DFT results

RbBa2PO3NF (P2_1/c, #14) | HSE06 | calculated min. direct gap 4.82 eV | calculated E_g^SOC 4.82 eV
ScIrO4 (P2_1/c, #14) | HSE06 | calculated min. direct gap 1.34 eV
CdZnO(OH)F (R-3m, #166) | HSE06+D3 | calculated min. direct gap 3.08 eV | calculated E_g^SOC 3.07 eV | crystallographic density D_x 6.01 g/cc | energy above the lowest-energy combination of other phases 152 meV per atom
Li4Mg9Ta2O16 (R-3m, #166) | HSE06 | calculated min. direct gap 5.73 eV